Computed values

crystal & space group & system & functional & remark & result \\
\hline
initially bare NbN(100) with 5.2 N per nm² removed and 3 Cl put in place of each & - & surface unit cell of 0.78 nm² & r²SCAN+rVV10 & a rebuilt layer, which a real surface needn't reach; the slab may be too thin & E_vac − EF 5.51 eV; Φ(modified) − Φ(unmodified) 2.33 eV \\
Hf0.5Zr0.5O2 (polar orthorhombic Pca2₁) doped with Sr on 3.12% of the cation sublattice and charge-balanced by vacancies on 1.56% of O sites & - & epitaxial constraint: polar phase (001), biaxial strain -2%, orientation of lowest energy for this phase, 1 SQS, Zr16Hf15SrO63 & r²SCAN+rVV10 & - & effective coordination number (ECN) of Sr 6.2; mean bond length of strontium atoms 2.440 angstrom; effective coordination number (ECN) of Hf 6.7; mean bond length of hafnium atoms 2.127 angstrom; effective coordination number (ECN) of Zr 6.6; mean bond length of zirconium atoms 2.141 angstrom \\
ζ-Nb2O5 & - & Fe_Nb & HSE06 & this charge state isn't settled & dNN(Fe–O) at q = -3 1.98 angstrom; displacement of Fe from the lattice site in charge state -3 0.10 angstrom \\
an extra He atom in amorphous MoN & - & in one cell, at the most stable site, with nearby atoms N 2.13, N 2.22, N 2.23, Mo 2.28, N 2.28, Mo 2.68, Mo 2.73, Mo 2.85, Mo 2.88 Å away, without zero-point energy & PBEsol on rescaled r²SCAN geometries & not checked against measurements; a learned potential made the glass & solution energy at the most stable site per atom, from He gas 1.05 eV \\
V_O defect in the interface region of a-SiO2 on a-InGaZnO4 & - & at a depth of 6.4 Å in amorphous InGaZnO4 from interface 1 & HISS & one site in one model; shallow levels aren't counted; the defect moves or rebonds away from this site; a lower structure may be missing & q for E_VBM ≤ EF ≤ E_CBM in a-InGaZnO4 2 e \\
gas-phase oxidative addition RhCp + Cl2 → RhCpCl2 & - & - & r²SCAN-D4//ωB97X-D3(BJ) & the same calculation in ωB97M-V missed its lab check on transition metals' reaction enthalpies & molar reaction enthalpy ΔrH at T = 298 K -485.8 kJ/mol \\
YAG (Al5O12Y3) & No. 230 & Pd_Y & HSE06 & a charge may not be stable; the carriers may be the host's own; a further charge may be stable & highest stable charge state 2 e \\
aqueous oxidation of the Ge-Ge bond of GeH-Ge at a corner of a ten-atom cage cut from germanium and capped with H, as on a (111) face (a cluster model of germanium) by HO2⁻ & - & multistep oxidation in 1 M etchant with 3 extra explicit solvent waters & ωB97M-V/C-PCM//B3LYP-D4 & this method missed its lab check; no saddle was found, so a constrained structure stands in for it; in ωB97M-V/SMD it lies below a neighboring minimum, so is no barrier from that side & activation free energy from the separated reactants to the first transition state (Ge–O bond formation) at 25 °C 93.2 kJ/mol \\